{"compound": "RhSrSi", "space_group": "P4/nmm", "method": "DFT (PBEsol)", "bulk modulus [GPa]": 39}
{"compound": "BiPbAu", "space_group": "P3m1", "method": "PET-OMat-S (machine-learned potential)", "volume [Å³/atom]": 30.6}
{"compound": "Al3PtHf2", "space_group": "Cmmm", "system": "with the lattice vectors of Ti2PtAl3", "method": "DFT (PBEsol)", "density of states within about 0.2 eV of the Fermi level [states/eV per atom]": 0.512}
{"compound": "AgNi5", "space_group": "P4/mmm", "method": "LDA (VWN)", "density of states within about 0.2 eV of the Fermi level [states/eV per atom]": 1.573, "spin polarisation near the Fermi level [%]": -75.75, "largest spin moment on one atom [μB]": 0.655}
{"compound": "YCd2AsO6", "space_group": "R3", "method": "r2SCAN meta-GGA", "lowest optical phonon at the zone centre (negative if imaginary) [cm⁻¹]": 80.55, "mean electronic relative permittivity": 4.316, "long-wavelength refractive index (mean over directions)": 2.077, "birefringence (extraordinary less ordinary index)": -0.055}
{"compound": "stannite-type silver zinc tin sulfide", "method": "HSEsol", "calculated band gap [eV]": 1.25}
{"compound": "Pt5PdAg2", "space_group": "Amm2", "method": "r2SCAN meta-GGA", "longitudinal speed of sound in a polycrystal [km/s]": 4.024, "transverse speed of sound in a polycrystal [km/s]": 1.799, "elastic Debye temperature [K]": 241.3}
{"compound": "Ag2H6N2IBr", "space_group": "Pm", "method": "DFT (PBEsol)", "bulk modulus [GPa]": 10}